Computed values

HSE06 on r2SCAN geometries gives an O atom (bonded to 2 Ga and 1 Zn; to 1 In, 1 Ga and 1 Zn without the defect; 3.00 Å from the defect) at interstitial H (charge -1; as a hydroxyl; nearest metals Zn at 2.6 Å, In at 2.7 Å, In at 2.7 Å, Ga at 3.0 Å and Ga at 3.3 Å) in InGaZnO4 in a low-density amorphous state at 5.24 g/cm³ (remark: such values missed their lab check; a learned potential made the glass; metals trap two of the electrons, and in HSE06 such forms are almost never as stable as charge +1; includes a lasting rearrangement of the glass) a ¹⁷O C_Q of 6.35 MHz.